crystal; symmetry; theory; result
AgAu3; Cmmm; r2SCAN; "mean net atomic charge of Ag from Bader analysis 0.26 e; mean net atomic charge of Au from Bader analysis -0.09 e"
Al8Ag; No. 139; r2SCAN; "mean net atomic charge of Ag from Bader analysis -1.22 e; mean net atomic charge of Al from Bader analysis 0.15 e"
In2Pd8Mg; No. 12; r2SCAN; "mean net atomic charge of Mg from Bader analysis 1.61 e; mean net atomic charge of Pd from Bader analysis -0.39 e; mean net atomic charge of In from Bader analysis 0.77 e"
MgBaB2O5; No. 5; r2SCAN; "mean net atomic charge of Ba from Bader analysis 1.66 e; mean net atomic charge of Mg from Bader analysis 1.76 e; mean net atomic charge of B from Bader analysis 2.41 e; mean net atomic charge of O from Bader analysis -1.65 e"
Co9Cr2Ti; No. 160; r2SCAN; "mean net atomic charge of Ti from Bader analysis 1.38 e; mean net atomic charge of Cr from Bader analysis 0.76 e; mean net atomic charge of Co from Bader analysis -0.32 e"
Sn2CuCoZr2; No. 156; r2SCAN; "mean net atomic charge of Zr from Bader analysis 1.44 e; mean net atomic charge of Co from Bader analysis -0.87 e; mean net atomic charge of Cu from Bader analysis -0.68 e; mean net atomic charge of Sn from Bader analysis -0.67 e"
Ta3Nb4Mo2; C2/m; r2SCAN; "mean net atomic charge of Ta from Bader analysis 0.13 e; mean net atomic charge of Nb from Bader analysis 0.15 e; mean net atomic charge of Mo from Bader analysis -0.51 e"
AgCuCdSiSe4; I-4; r2SCAN; "mean net atomic charge of Ag from Bader analysis 0.32 e; mean net atomic charge of Cu from Bader analysis 0.43 e; mean net atomic charge of Cd from Bader analysis 0.84 e; mean net atomic charge of Si from Bader analysis 2.12 e; mean net atomic charge of Se from Bader analysis -0.93 e"
ZnBa2TeS5; No. 36; r2SCAN+rVV10; "mean net atomic charge of Ba from Bader analysis 1.48 e; mean net atomic charge of Zn from Bader analysis 0.91 e; mean net atomic charge of Te from Bader analysis 1.27 e; mean net atomic charge of S from Bader analysis -1.03 e"
CrAgGeSe3; No. 63; r2SCAN; "mean net atomic charge of Ag from Bader analysis 0.26 e; mean net atomic charge of Cr from Bader analysis 1.27 e; mean net atomic charge of Ge from Bader analysis 0.68 e; mean net atomic charge of Se from Bader analysis -0.74 e"
SnP; P4/mmm; r2SCAN; "mean net atomic charge of Sn from Bader analysis 0.61 e; mean net atomic charge of P from Bader analysis -0.61 e"
Tl5Tb3; No. 63; r2SCAN; "mean net atomic charge of Tb from Bader analysis 1.46 e; mean net atomic charge of Tl from Bader analysis -0.87 e"